DFT results

Crystal, Symmetry, System, Theory, Remark, Result
the reactant complex of the gas-phase protolysis ScCl3 + CH3CH2OH → Sc(CH3CH2O)Cl2 + HCl, -, singlet, ωB97X-D3(BJ), -, r(Sc–Cl) of the scissile bond 2.30 Å; MBO of the Sc–Cl bond that breaks in the reaction 1.01; r(H–O) of the scissile bond 0.97 Å; MBO of the H–O bond that breaks in the reaction 0.94; d(Sc–O) for the bond formed by the reaction 2.14 Å; Mayer bond order (MBO) of the Sc–O bond created during the reaction 0.35
amorphous InGaZnO_x (In/Ga/Zn molar ratio 1/4/1), -, "Ga atom (bonded to 4 O; 3.56 Å from the defect) at interstitial H (charge +1; as a hydroxyl; nearest metals Ga at 2.4 Å, Ga at 2.6 Å, In at 2.6 Å, Zn at 2.8 Å and In at 3.3 Å)", LAK on r2SCAN geometries, such values missed their lab check; a learned potential made the glass; includes a lasting rearrangement of the glass, C_Q(⁷¹Ga) 14.7 MHz
amorphous Ga-Zn-O with Ga:Zn = 5:1, -, "Ga atom (bonded to 4 O; 2.39 Å from the defect) at interstitial H (charge -1; as a hydroxyl; nearest metals Ga at 2.4 Å, Ga at 2.6 Å, Zn at 2.6 Å, Ga at 2.7 Å and Zn at 2.9 Å)", HSE06 on r2SCAN geometries, such values missed their lab check; a learned potential made the glass; metals trap two of the electrons; includes a lasting rearrangement of the glass, C_Q(⁷¹Ga) 15.1 MHz
gallium arsenide (GaAs), F-43m, "substitutional Au on the Ga site at the As core of the Lomer edge dislocation, Burgers vector 1/2⟨110⟩, line along ⟨110⟩, glide plane (001), core structure: 5/7 ring, one defect per 16.0 Å of line", DFT (r2SCAN), "this method missed its lab check in Si; includes the potential of a charged line, which depends on the cell; the crystal between the cell's cores is strongly sheared", "defect–dislocation interaction energy, attraction counted as positive, Fermi energy 0.24 eV above the valence band edge 1.41 eV; defect–dislocation interaction energy, attraction counted as positive, Fermi energy 0.37 eV above the valence band edge 1.57 eV"
single Nb adatom on clean NiAl(110), -, -, transition-state theory on r2SCAN+rVV10, this method missed its lab check on barriers, Γ_hop per path in the easiest direction at 25 °C 13000 s⁻¹; Γ_hop per path in the easiest direction at 100 °C 880000 s⁻¹; Γ_hop per path in the easiest direction at 250 °C 1e+08 s⁻¹; Γ_hop per path in the easiest direction at 400 °C 1.5e+09 s⁻¹
amorphous In-Ga-Zn oxide (In:Ga:Zn = 2:1:2), -, "In atom (with a share of the trapped electrons; neighbours O at 2.08, 2.15, 2.32, 2.33 and 2.47 Å; nearest metal In at 3.04 Å; 1.84 Å from the defect) at an O vacancy with one H 2.3 Å away (charge -1; as H on metal; the missing O was bonded to 2 In and 1 Zn; the metals nearest to the vacant site are In at 1.6 Å, In at 1.8 Å, Zn at 2.3 Å, Zn at 2.8 Å and Zn at 3.3 Å)", LAK ΔSCF on r2SCAN geometries, "not checked against measurements; a learned potential made the glass; metals trap two of the electrons, and in HSE06 such forms are almost never as stable as charge +1; without the cell's charged background, about 0.2 eV higher per unit of positive charge", ΔE_B(In 3d) with respect to the pristine-film In average -0.40 eV
S diffusion along the coincidence interface of Rh(111) with N-terminated WC-type TaN(0001), -, "matched at 16:13 surface cells, rotated by 13.9°, TaN strained by 1.5% and 1.5%", DFT-PBEsol, the same calculation in r2SCAN missed its lab check; an idealized interface, ΔE_sub of S relative to the most stable S state there 0.00 eV; energy of the S–vacancy complex on Rh sites above the most stable S configuration there 0.26 eV
amorphous In-Zn-O with In:Zn = 1:1, -, "Zn atom (bonded to 4 O; 2.70 Å from the defect) at an O vacancy with one H 2.2 Å away (charge -1; as H on metal; the missing O was bonded to 2 In and 1 Zn; the metals nearest to the vacant site are Zn at 1.7 Å, In at 1.7 Å, In at 1.9 Å, Zn at 3.1 Å and Zn at 3.5 Å)", LAK on r2SCAN geometries, "such values missed their lab check; a learned potential made the glass; it may ionize in a larger cell; metals trap two of the electrons, and in HSE06 such forms are almost never as stable as charge +1", C_Q(⁶⁷Zn) -17.1 MHz
Ag_3 adsorbed on the (2×1) O/Mo(110) surface with 0.50 ML O in triply coordinated sites, -, not reacted with the substrate, RPBE, the same calculation in r2SCAN+rVV10 missed its lab check, energy of the heaped or upright form relative to the flat-lying form 0.25 eV
I adatom on Ru(0001) precovered with 2.9 CH2CHCH2 per nm², -, A = 1.02 nm², optB88-vdW//rev-vdW-DF2, the same calculation in rev-vdW-DF2 missed its lab check on clean surfaces, binding energy to the surface (negative if bound) -3.58 eV; change in E_ads with respect to the pristine surface (positive = less strongly bound) 0.03 eV
second transition state in the aqueous cleavage of the Si-O bond of Si(CH2CH2CF3)(CH3)2-OSiH3 (a cluster model of a silylated oxide or low-k film) by HF, -, "3 further explicit waters, etchant at 1 mol/L, associative path; at this point: Si-O breaks and 2 H transfers", ωB97M-V/SMD//B3LYP-D4, -, bond order (Wiberg) of the Si–O linkage to the departing fragment 0.44; IAO charge on the central Si atom 1.54 e; leaving-oxygen IAO charge -1.00 e
palladium (Pd), Fm-3m, migration of the P interstitial, DFT (r2SCAN), "not checked against measurements; run without spin, though r2SCAN would give the crystal moments", "activation barrier for 3D migration neglecting zero-point vibrational energy 1.38 eV; E_m (3D diffusion, with ZPE) 1.35 eV"